DFT results

## Al2MoO6 in P4_2/mnm
strained cells' levels (r2SCAN, without spin-orbit coupling) results
electron deformation potential: 2.7 eV

## chalcopyrite copper gallium telluride, temperature: 600, carriers: electrons, doping: 19
r2SCAN meta-GGA results
fraction of electron scattering due to polar phonons in the pure crystal at 600 K: 76 %
electron POP scattering rate at 600 K (undoped crystal): 22.3 per ps
electrical conductivity at an electron concentration of 10¹⁹ cm⁻³ and 600 K (AMSET): 250 S/cm
electron deformation potential: 7.0 eV
ion-clamped dielectric constant passed to AMSET: 11.5

## SrCa5O6 in C2/m
r2SCAN meta-GGA results
ΔEf: -3.2 eV per atom

## Ag2GaBSe4 in I-4, gap: HSE06, wavelength: 193, period: 100, width: 30, height: 300
Meep, on r2SCAN with the gap of HSE06 results
extinction ratio of the wire grid at 193 nm: 57.4 dB
wire-grid transmittance T at λ = 193 nm: 8 %

## La3Cu3Bi4 in I-43d
HSE06 hybrid DFT results
ΔEf: -0.8 eV per atom

## Hf4CoN2 in Cmcm
r2SCAN meta-GGA results
ratio of the second-largest to the largest principal plasma energy: 0.75
solar absorptivity of a planar surface: 49 %
visible light transmittance of a film 10 nm thick: 30 %
−ε1/ε2 at 633 nm: 0.00
reflectance at 633 nm: 45 %
difference in reflectivity between polarization directions at a wavelength of 633 nm: 4 points

## LiNbO3-type zinc metatitanate in R3c
the Bethe-Salpeter equation for an X-ray absorption spectrum (on r2SCAN's bands) results
Bethe–Salpeter O 1s photoabsorption cross section at the lowest-energy peak: 1.37 Mb

## In4Se3 in Pnnm
r2SCAN+rVV10 results
largest principal value of the r2SCAN BTE lattice thermal conductivity tensor at room temperature: 1.20 W/m·K

## Ca5Ga2As6 in Pbam, gap: HSE06, wavelength: 1100, thickness: 500
an independent-particle absorption spectrum (r2SCAN, shifted to HSE06's gap) results
theoretical blueshift of the optical absorption onset from the electronic band gap: 0.62 eV
real part of the complex refractive index at 1100 nm: 3.40
1100 nm birefringence: 0.361

## Y2SiP in Cmcm
Boltzmann equation in r2SCAN results
remark: without scattering by electrons; metallic, and in good metals electrons carry most of the heat; the lattice part leaves out scattering by electrons, so may be too high
lattice thermal conductivity anisotropy ratio κ_max/κ_min at room temperature (BTE, r2SCAN): 2.56
r2SCAN phonon thermal conductivity κph in the direction of poorest heat conduction at room temperature: 6.28 W/m·K
lattice thermal conductivity (κxx + κyy + κzz)/3 at room temperature (r2SCAN, BTE): 12.45 W/m·K

## Co7Pt3 in C2/m
r2SCAN meta-GGA results
ΔEf: -0.1 eV per atom

## Ac2GeO5 in Pnma, (102)-oriented surface
r2SCAN meta-GGA results
E_surf: 1.0 J m-2

## ZnGaPS in R3m
perturbation theory (r2SCAN) results
ion-clamped dielectric constant passed to AMSET: 7.3

## La2FeRhSi2 in P-4m2
r2SCAN, with independent particles results
film extinction coefficient at 365 nm: 2.11
index of refraction of the film at 365 nm: 2.36

## NdPdBi in F-43m
DD-r2SCANH results
remark: 4f levels left out
difference between the lowest direct and fundamental band gaps (E_dir − Eg) in DD-r2SCANH: 0.39 eV

## Sc5Rh in C2/m, (201) surface
DFT (PBEsol) results
E_surf: 1.4 J m-2

## Pr2Co14Al3 in R-3m
r2SCAN meta-GGA results
crystal density: 7.67 g/cm3
decomposition energy ΔEd (compound minus competing phases): 123 meV atom⁻¹
total density of states (TDOS) at EF: 0.98 per eV per atom

## Rb2AuI4 in Cmmm
HSE06 hybrid DFT results
theoretical band-gap energy: 0.6 eV

## Mg2CoTa2O8 in C2/c
r2SCAN+U results
volume per atom: 11 Å3/atom

## Cu2InGaS4 in I-4
r2SCAN meta-GGA results
BTE-calculated LTC along the a axis at room temperature using r2SCAN: 8.08 W/m·K
κL along b at room temperature (r2SCAN, phonon BTE): 8.08 W/m·K
κL along c at room temperature (r2SCAN-BTE): 7.57 W/m·K
phonon mean free path at which the normalized cumulative κL reaches 0.5 (BTE with r2SCAN, T = 300 K): 163.0 nm
Tr(κL)/3 of the isotopically pure material at room temperature (BTE, r2SCAN functional): 7.94 W/m·K
four-phonon (4ph) share of scattering among the phonons responsible for heat transport at room temperature from the Peierls–Boltzmann equation in r2SCAN: 14.4 %

## AgGaSe2 (silver gallium selenide) in I-42d, temperature: 300, grain: 20
Boltzmann equation in PET-MAD, on a structure that the potential relaxed and DFT didn't results
relative coherence contribution to the lattice thermal conductivity at room temperature (BTE, machine-learned potential): 13.04 %
Γ_4ph/Γ_total of heat-carrying modes (300 K, BTE, ML potential): 27.9 %
Λ50 at room temperature (phonon BTE, MLIP): 10.0 nm
lattice thermal conductivity along the a axis at room temperature from the Boltzmann transport equation with a machine learning interatomic potential: 0.95 W/m·K
κL along b at room temperature (BTE, MLIP): 0.95 W/m·K
κL,c(300 K) from MLIP + phonon BTE: 0.83 W/m·K
measured: thermal conductivity = 1.1 W/(m K) (single crystal, in the basal plane), thermal conductivity = 1 W/(m K) (single crystal, along c)

## SrZnMn(PO4)2 in P-1
r2SCAN+U results
phonon mean free path at 50% cumulative lattice thermal conductivity at room temperature (BTE, r2SCAN+U): 22.8 nm
four-phonon scattering fraction for heat-carrying modes at room temperature from the Boltzmann transport equation with r2SCAN+U: 8.0 %

## Ti3NbIn2C2 in P3m1, (10-10)-oriented surface
r2SCAN meta-GGA results
E_surf: 1.9 J m-2

## Ti3SiO8 in P-43m, temperature: 300
Boltzmann equation in the hybrid HSE06 results
average lattice thermal conductivity at room temperature from the Boltzmann transport equation (HSE06): 3.51 W/m·K
HSE06-BTE phonon thermal conductivity at room temperature, minimised over all directions: 3.51 W/m·K
ratio of maximum to minimum directional lattice thermal conductivity at room temperature from the Boltzmann transport equation with HSE06: 1.00
phonon ⟨Γ/ω⟩ at room temperature (HSE06, BTE): 5.14 %
off-diagonal fraction κOD/κL at room temperature from phonon Boltzmann transport at the HSE06 level: 29.91 %